Calculated properties

- KF·2H2O (P4mm, #99): r²SCAN+rVV10 net magnetic moment 0.00 μB/atom
- CSb2Zr4 (I4/mmm, #139): r2SCAN net magnetic moment 0.00 μB/atom
- MgTiF6 (Fm-3m): HSE06 net magnetic moment 0.00 μB/atom
- Os3ReTh2 (R-3m, #166): r2SCAN net magnetic moment 0.00 μB/atom
- LiMgNaSi (F-43m, #216): r2SCAN net magnetic moment 0.00 μB/atom
- CoVCl6 (R3): r²SCAN+U net magnetic moment 0.00 μB/atom
- Cu3FeGeS5 (P1, #1): r2SCAN net magnetic moment 0.00 μB/atom
- Cs2NiSb2 (I4/mmm, #139): r2SCAN (remark: the magnetic order is undecided) net magnetic moment 0.03 μB/atom
- CsGaTe2 (C2/c, #15): PBE net magnetic moment 0.00 μB/atom
- NiTi3 (I-42m, #121): r2SCAN net magnetic moment 0.00 μB/atom
- TcO(SO4)·H2O (C2/m, #12): r2SCAN net magnetic moment 0.30 μB/atom
- NiFe2TcO6 (R3): r²SCAN+U net magnetic moment 0.10 μB/atom
- Zr5Sb3 (P63/mcm): PBE net magnetic moment 0.00 μB/atom
- Fe2O6PbSr (Fm-3m, #225): r²SCAN+rVV10 net magnetic moment 0.79 μB/atom
- Ag2HgS4Sn (I-42m, #121): PBE net magnetic moment 0.00 μB/atom
- EuGa3 (Pm-3m, #221): r2SCAN net magnetic moment 0.00 μB/atom
- Mo2NaO4 (P21/m, #11): PBEsol net magnetic moment 0.00 μB/atom
- CaBeF4 (Cmcm): r²SCAN0 net magnetic moment 0.00 μB/atom
- Br2Cl2W (Cmmm, #65): r²SCAN+U+rVV10 net magnetic moment 0.00 μB/atom
- Cd4MnS5 (R3m, #160): r2SCAN net magnetic moment 0.00 μB/atom
- Mn4O8Sr (I4/m, #87): r²SCAN+U (remark: the magnetic order is undecided) net magnetic moment 1.08 μB/atom
- FeNb2Si2 (C2/m, #12): r2SCAN net magnetic moment 0.00 μB/atom
- KO4S (P-1, #2): r²SCAN+rVV10 net magnetic moment 0.00 μB/atom
- (H3O)Cl3·H2O (Pc): r²SCAN+D4 net magnetic moment 0.00 μB/atom